Within r2SCAN, V2TiB6 (P6/mmm) is found to have an atomic volume of 8.0 Å³ per atom.